First-principles data

* a-HfO2 surface, F surface density 6.7 nm⁻², reaction Hf(Me2amd)* + 3 F* → Hf vacancy + HfF3(Me2amd)(g) (Me2amd = N,N'-dimethylacetamidinate) at a top Hf atom (originally bonded to 5 F and 1 O), 1.19 nm² slab cell: ωB97M-V//r2SCAN+rVV10 (remark: not checked against measurements; one patch of a glass that a learned potential made; the surface is metastable, as it has a lower form) desorption energy of the etching product 4.70 eV
* (100)-oriented AgCl surface, reaction Ag(NMe2)* → Ag vacancy + Ag(NMe2)(g) at a top Ag atom (originally bonded to 4 Cl), 1.81 nm² slab cell: RPBE//r2SCAN+rVV10 (remark: not checked against measurements; includes a rearrangement of the surface; the whole slab distorted, so it may not be the real surface) desorption energy of the etching product 1.12 eV
* amorphous Al2O3 with 7.2 F per nm², reaction AlH3* → Al vacancy + AlH3(g) at a top Al atom (originally bonded to 2 O and 2 F), 1.11 nm² cell: RPBE//r2SCAN+rVV10 (remark: not checked against measurements; a state may be metastable; one patch of a glass that a learned potential made; the surface is metastable, as it has a lower form) desorption energy of the etching product 1.15 eV
* NiCl2(10-14), reaction Ni(CF3COO)2* → Ni vacancy + Ni(CF3COO)2(g) at a top Ni atom (originally bonded to 5 Cl), 1.44 nm² cell: HSE06-D3(BJ)//r2SCAN+rVV10 (remark: not checked against measurements; another spin state is close in energy) desorption energy of the etching product 2.88 eV